{"compound": "TaOF2", "space_group": "P4/mmm", "method": "DFT (PBEsol)", "electronic DOS in a window of about ±0.2 eV centered on the Fermi energy [states/eV per atom]": 0.415, "average Fermi velocity [10⁵ m/s]": 4.860, "GH [GPa]": 49.77, "polycrystalline Young's modulus (Hill) [GPa]": 134.7, "elastic stiffness constant C11 [GPa]": 337.6, "elastic stiffness constant C12 [GPa]": 20.44}
{"compound": "TaCu3", "space_group": "Fm-3m", "method": "hybrid DFT (HSE06)", "volume [A^3/atom]": 13.2}
{"compound": "MnFe2SiGe", "space_group": "Pmm2", "method": "PET-OMat-S (machine-learned potential)", "volume [A^3/atom]": 12.8}
{"compound": "Cu₄Ge₂Se₃S₃", "space_group": "Pm", "method": "hybrid DFT (HSE06)", "computed band-gap energy [eV]": 0.00}
{"compound": "TiAgCoCu", "space_group": "Pmmm", "method": "MACE-MPA-0 (machine-learned potential)", "remark": "doubtful: it relaxed to a cell whose proportions differ from the given one's by over 8%; without LO-TO splitting", "top zone-centre optical mode [cm⁻¹]": 241}
{"compound": "Sc₂S₂Se", "space_group": "Immm", "system": "[001], [100] shear strain component = +3%", "method": "SCAN+rVV10", "strain energy Es [meV atom⁻¹]": 2.719, "shear stress component [GPa]": 1.316}
{"compound": "PSb₂Te₄", "space_group": "R3̄m", "method": "rVV10", "theoretical density [g cm⁻³]": 5.974, "mean nearest-neighbour (NN) spacing [angstrom]": 3.018, "cell parameter a [angstrom]": 4.399, "lattice parameter c [angstrom]": 39.06, "average distance from the P site to its 6 nearest neighbors [angstrom]": 2.961}
{"compound": "ScInSe2", "space_group": "R-3m", "system": "on the lattice of DyInSe2", "method": "DFT (PBEsol)", "GH [GPa]": 21.32, "polycrystalline Young's modulus (Hill) [GPa]": 52.22, "elastic stiffness constant C11 [GPa]": 59.40, "elastic stiffness constant C12 [GPa]": 13.80, "elastic stiffness constant C13 [GPa]": 19.32, "elastic stiffness constant C33 [GPa]": 61.67}